At the hybrid DFT (HSE06) level, a Ge dangling bond back-bonded to three Ge atoms near the GeO2/Ge(110) interface (0.9 Å into the Ge from interface 1, total charge 0, reaction: Ge• + H2 → Ge-H + H) (remark: one path at one site in one model; may include a change elsewhere in the stack; not checked against measurements) shows a reaction energy from isolated reactants to isolated products of 1.43 eV.